Simulation summary

Calculations on an In atom (neighbours O at 2.15, 2.15, 2.17, 2.21, 2.22 and 2.44 Å; nearest metal In at 3.24 Å; 2.68 Å from the defect) at interstitial H (charge +1; as a hydroxyl; nearest metals Zn at 2.3 Å, In at 2.6 Å, In at 2.7 Å, In at 2.7 Å and Zn at 3.0 Å) in a-InGaZnO (In:Ga:Zn = 5:1:3) with r2SCAN ΔSCF (remark: not checked against measurements; a learned potential made the glass; without the cell's charged background, about 0.2 eV higher per unit of positive charge) yield a core-level In 3d binding-energy shift (relative to its element's mean in the defect-free film) of 0.27 eV.
Calculations on a metal with a share of the trapped electrons at an O vacancy (charge 0) in a-InGaZnO (In:Ga:Zn = 10:1:1) with HSE06 ΔSCF on r2SCAN geometries (remark: not checked against measurements; a learned potential made the glass; most sites may ionize in a larger cell; some sites include a lasting rearrangement of the glass) yield a core-level In 3d binding-energy shift (relative to its element's mean in the defect-free film, mean over the 9 sites where it's bonded to 5 O) of -0.36 eV.
With r2SCAN ΔSCF, we obtain for the nearest metal to an H on metal at interstitial H (charge -1) in low-density amorphous InGaZnO₄ (4.75 g/cm³) (remark: not checked against measurements; a learned potential made the glass; without the cell's charged background, about 0.2 eV higher per unit of positive charge; some sites aren't minima in HSE06; some sites include a lasting rearrangement of the glass; most sites probably have a lower form) a core-level In 3d binding-energy shift (relative to its element's mean in the defect-free film, lowest of 10 sites where that is In) of -0.59 eV, a core-level In 3d binding-energy shift (relative to its element's mean in the defect-free film, highest of 10 sites where that is In) of 0.47 eV, a core-level In 3d binding-energy shift (relative to its element's mean in the defect-free film, mean over the 6 sites where it's bonded to 4 O and 1 H) of -0.22 eV and a core-level In 3d binding-energy shift (relative to its element's mean in the defect-free film, mean over the 3 sites where it's bonded to 5 O and 1 H) of -0.11 eV.
Calculations on an In atom (with a share of the trapped electrons; neighbours O at 2.12, 2.16, 2.22 and 2.35 Å; nearest metal In at 2.86 Å; 1.89 Å from the defect) at an O vacancy (charge 0; the missing O was bonded to 3 In; nearest metals In at 1.5 Å, In at 1.9 Å, In at 2.9 Å, In at 3.5 Å and In at 3.7 Å) in amorphous In-Ga-Zn oxide (In:Ga:Zn = 4:1:1) with HSE06 ΔSCF on r2SCAN geometries (remark: not checked against measurements; a learned potential made the glass; the structure isn't a minimum in HSE06) yield a core-level In 3d binding-energy shift (relative to its element's mean in the defect-free film) of -0.21 eV.
With HSE06 ΔSCF on r2SCAN geometries, we obtain for an In atom (with a share of the trapped electrons; neighbours O at 2.11, 2.17, 2.28, 2.40 and 2.44 Å; nearest metal Zn at 2.81 Å; 2.78 Å from the defect) at interstitial H (charge -1; as a hydroxyl; nearest metals Ga at 2.3 Å, Zn at 2.5 Å, In at 2.7 Å, In at 2.8 Å and Zn at 2.8 Å) in a-InGaZnO (In:Ga:Zn = 2:1:1) (remark: not checked against measurements; a learned potential made the glass; it may ionize in a larger cell; metals trap two of the electrons, and in HSE06 such forms are almost never as stable as charge +1; includes a lasting rearrangement of the glass; without the cell's charged background, about 0.2 eV higher per unit of positive charge) a core-level In 3d binding-energy shift (relative to its element's mean in the defect-free film) of -0.08 eV.
Calculations on an In atom (neighbours O at 2.08, 2.14, 2.18, 2.22, 2.31 and 2.37 Å; nearest metal In at 3.32 Å) in amorphous In₂O₃ (quenched sample no. 1, free of defects) with r2SCAN ΔSCF (remark: not checked against measurements; a learned potential made the glass) yield a core-level In 3d binding-energy shift (relative to its element's mean in the defect-free film) of -0.02 eV.
With r2SCAN ΔSCF, we obtain for an In atom (with a share of the trapped electrons; neighbours O at 2.23, 2.36 and 2.37 Å; nearest metal Ga at 3.01 Å; 3.85 Å from the defect) at interstitial H (charge -1; as a hydroxyl; nearest metals Ga at 2.4 Å, Ga at 2.5 Å, Ga at 2.5 Å, Ga at 2.7 Å and In at 3.3 Å) in a-InGaZnO (In:Ga:Zn = 1:3:2) (remark: not checked against measurements; a learned potential made the glass; it may ionize in a larger cell; metals trap two of the electrons, and in HSE06 such forms are almost never as stable as charge +1; without the cell's charged background, about 0.2 eV higher per unit of positive charge) a core-level In 3d binding-energy shift (relative to its element's mean in the defect-free film) of -0.81 eV.
Calculations on an In atom (bonded to 6 O at 2.07 to 2.46 Å; 3.1 Å from the defect's centre; 1.4 Å into the amorphous In3GaZn2O8 from the interface) at interstitial H (charge +1; 1.2 Å into the amorphous Al2O3 from the interface) in a stack of a-Al₂O₃ on a-In₃GaZn₂O₈ with HSE06 ΔSCF (remark: atoms' shifts narrowly missed their lab check; one small model of the interface; includes a wider rearrangement of the stack) yield a core-level In 3d binding-energy shift (relative to the mean line inside the amorphous In3GaZn2O8 without the defect) of 0.66 eV.
Calculations on an In atom (with a share of the trapped electrons; neighbours O at 2.13, 2.21, 2.27 and 2.57 Å; nearest metal In at 3.15 Å; 2.41 Å from the defect) at interstitial H (charge -1; as a hydroxyl; nearest metals In at 2.4 Å, In at 2.7 Å, In at 2.7 Å, In at 2.8 Å and In at 3.0 Å) in amorphous In-Ga oxide (In:Ga = 1:2) with r2SCAN ΔSCF (remark: not checked against measurements; a learned potential made the glass; it may ionize in a larger cell; metals trap two of the electrons, and in HSE06 such forms are almost never as stable as charge +1; includes a lasting rearrangement of the glass; without the cell's charged background, about 0.2 eV higher per unit of positive charge) yield a core-level In 3d binding-energy shift (relative to its element's mean in the defect-free film) of -0.95 eV.
With LAK ΔSCF on r2SCAN geometries, we obtain for an In atom (with a share of the trapped electrons; neighbours O at 2.14, 2.15 and 2.26 Å; nearest metal Zn at 2.53 Å; 2.33 Å from the defect) at an O vacancy holding one H (charge -1; as H on metal; the missing O was bonded to 1 In, 1 Ga and 2 Zn; nearest metals Zn at 2.1 Å, In at 2.3 Å, Zn at 2.3 Å, Ga at 2.5 Å and Ga at 3.4 Å) in a-InGaZnO (In:Ga:Zn = 1:1:2) (remark: not checked against measurements; a learned potential made the glass; metals trap two of the electrons, and in HSE06 such forms are almost never as stable as charge +1; includes a lasting rearrangement of the glass; without the cell's charged background, about 0.2 eV higher per unit of positive charge) a core-level In 3d binding-energy shift (relative to its element's mean in the defect-free film) of -0.16 eV.
Calculations on an In atom (neighbours O at 2.07, 2.10, 2.18, 2.24 and 2.26 Å; nearest metal Ga at 3.08 Å; 3.68 Å from the defect) at interstitial H (charge +1; as a hydroxyl; nearest metals Ga at 2.3 Å, Ga at 2.5 Å, In at 2.7 Å, In at 3.1 Å and In at 3.3 Å) in amorphous oxide of In and Ga in the atomic ratio 2:1 with LAK ΔSCF on r2SCAN geometries (remark: not checked against measurements; a learned potential made the glass; includes a lasting rearrangement of the glass; without the cell's charged background, about 0.2 eV higher per unit of positive charge) yield a core-level In 3d binding-energy shift (relative to its element's mean in the defect-free film) of 0.44 eV.
With HSE06 ΔSCF on r2SCAN geometries, we obtain for an In atom (with a share of the trapped electrons; neighbours O at 2.09, 2.17, 2.31, 2.42 and 2.45 Å; nearest metal In at 3.03 Å; 1.65 Å from the defect) at an O vacancy (charge 0; the missing O was bonded to 2 In and 1 Ga; nearest metals In at 1.5 Å, In at 1.6 Å, Ga at 2.9 Å, Ga at 3.1 Å and In at 3.4 Å) in a-InGaZnO (In:Ga:Zn = 3:1:2) (remark: not checked against measurements; a learned potential made the glass; it may ionize in a larger cell; includes a lasting rearrangement of the glass) a core-level In 3d binding-energy shift (relative to its element's mean in the defect-free film) of -0.37 eV.